Computed values

Within DFT (PBEsol), tetragonal YInN₂(110) surface [P4/mmm] (film thickness 7.2 Å) (remark: doubtful) is found to have a density of electronic states g(E) within roughly 0.2 eV on either side of the Fermi level of 0.093 states/eV per atom.
Within PBE+D3(BJ), an ultrathin sheet of trigonal ReSSe [P-3m1] (3L) is found to have an avg. NN distance rNN of 2.436 Å, a vertical distance between the top and bottom atoms of 16.10 Å and an average interlayer spacing of 6.349 Å.